First-principles data

Within r2SCAN+U, HfTi3O5 in Cc is found to have a site magnetic moment (max.) of 1.18 μB and a magnetization of 0.00 T.
CoRu3 in P-3m1 was studied in r²SCAN (remark: the magnetic order is undecided), where its site magnetic moment (max.) equals 1.94 μB, its magnetization equals 0.38 T, its magnitude of the spin polarization at the Fermi level equals 16 % and its lowest energy among non-FM spin configurations, referenced to FM equals 3 meV per magnetic atom.
Within r²SCAN, LiMg2CoFeS5 in P1 (remark: the magnetic order is undecided) is found to have a site magnetic moment (max.) of 3.62 μB, a magnetization of 0.11 T and a lowest energy among non-FM spin configurations, referenced to FM of -157 meV per magnetic atom.
Within r2SCAN+rVV10, TcClF3 in P21/c is found to have a site magnetic moment (max.) of 1.50 μB, a magnetization of 0.00 T and a lowest energy among non-FM spin configurations, referenced to FM of -22 meV per magnetic atom.
Within r²SCAN, VFe4Co3Be16 in P-43m is found to have a site magnetic moment (max.) of 2.54 μB, a magnetization of 0.69 T and a magnitude of the spin polarization at the Fermi level of 21 %.
Ti4Mn in R-3c was studied in r²SCAN, where its site magnetic moment (max.) equals 3.50 μB, its magnetization equals 0.12 T, its magnitude of the spin polarization at the Fermi level equals 11 % and its lowest energy among non-FM spin configurations, referenced to FM equals 113 meV per magnetic atom.
K2CoO3 in P21/m was studied in r²SCAN, where its site magnetic moment (max.) equals 2.76 μB, its magnetization equals 0.00 T and its lowest energy among non-FM spin configurations, referenced to FM equals -320 meV per magnetic atom.
Within r²SCAN, FeCo2Pd in P4/mmm is found to have a site magnetic moment (max.) of 2.99 μB, a magnetization of 1.65 T, a magnitude of the spin polarization at the Fermi level of 60 % and a lowest energy among non-FM spin configurations, referenced to FM of 32 meV per magnetic atom.
CrRuAl3 in P4mm was studied in r²SCAN, where its site magnetic moment (max.) equals 3.33 μB, its magnetization equals 0.00 T, its magnitude of the spin polarization at the Fermi level equals 0.00 % and its lowest energy among non-FM spin configurations, referenced to FM equals -190 meV per magnetic atom.
Cu2TaO4 in P-1 was studied in r²SCAN, where its site magnetic moment (max.) equals 0.68 μB, its magnetization equals 0.06 T and its lowest energy among non-FM spin configurations, referenced to FM equals -5 meV per magnetic atom.
PtCrTe2 in C2/m was studied in r²SCAN (remark: the magnetic order is undecided), where its site magnetic moment (max.) equals 3.79 μB, its magnetization equals 0.48 T and its magnitude of the spin polarization at the Fermi level equals 60 %.
MnAlO2(BO3) in P-1 was studied in r2SCAN+U, where its site magnetic moment (max.) equals 2.53 μB, its magnetization equals 0.00 T and its lowest energy among non-FM spin configurations, referenced to FM equals -3 meV per magnetic atom.
CuSiO3 in C2/c was studied in r2SCAN+U, where its site magnetic moment (max.) equals 0.72 μB, its magnetization equals 0.00 T and its lowest energy among non-FM spin configurations, referenced to FM equals -15 meV per magnetic atom.
VCu2Bi in Pm was studied in r2SCAN+rVV10, where its site magnetic moment (max.) equals 1.89 μB, its magnetization equals 0.01 T and its magnitude of the spin polarization at the Fermi level equals 3 %.
Fe5OsAl2 in Immm was studied in r²SCAN, where its site magnetic moment (max.) equals 2.76 μB, its magnetization equals 1.50 T, its magnitude of the spin polarization at the Fermi level equals 43 % and its lowest energy among non-FM spin configurations, referenced to FM equals 51 meV per magnetic atom.
Co3WN5 in P3m1 was studied in r²SCAN, where its site magnetic moment (max.) equals 2.38 μB, its magnetization equals 0.05 T, its magnitude of the spin polarization at the Fermi level equals 6 % and its lowest energy among non-FM spin configurations, referenced to FM equals -8 meV per magnetic atom.